DFT results

β-Si3N4 (P63/m), interstitial Pt, net spin 0 μB at charge 0 and 1 μB at charge -1 by HSE (remark: one charge is never the lowest (negative U); such barriers missed their lab check, and real ones can be far lower) → electron capture barrier Eb (classical, CCD, initial charge state q = 0) 0.05 eV, Marcus barrier for electron capture in charge state 0 0.05 eV, nonradiative hole capture barrier in the Marcus approximation, charge state -1 before capture 2.31 eV
monoclinic HfO2, vanadium-on-Hf substitution, net spin 1 μB at charge 0 and 2 μB at charge -1 by HISS (remark: from an extrapolated curve; such barriers missed their lab check, and real ones can be far lower) → electron capture barrier Eb (classical, CCD, initial charge state q = 0) 1.36 eV
wurtzite GaN (P63mc), Sc on Ga's site next to a vacancy of Ga, net spin 1 μB at charge -2 and 0 μB at charge -3 by r²SCAN (remark: such barriers missed their lab check, and real ones can be far lower) → electron capture barrier Eb (classical, CCD, initial charge state q = -2) 0.01 eV, Marcus barrier for electron capture in charge state -2 0.04 eV
InGaZnO4 (P2/m), Hf on In's site next to a vacancy of O, with its cations ordered, on the In site with 6 O neighbours at a mean 2.19 Å and the O site with 1 Ga + 3 In neighbours at a mean 2.15 Å, net spin 0 μB at charge +3 and 1 μB at charge +2 by DD-r2SCAN (remark: one charge is never the lowest (negative U); the pair isn't bound at some charges; from an extrapolated curve; such barriers missed their lab check, and real ones can be far lower) → electron capture barrier Eb (classical, CCD, initial charge state q = +3) 0.01 eV, Marcus barrier for electron capture in charge state +3 0.02 eV, nonradiative hole capture barrier in the Marcus approximation, charge state +2 before capture 1.18 eV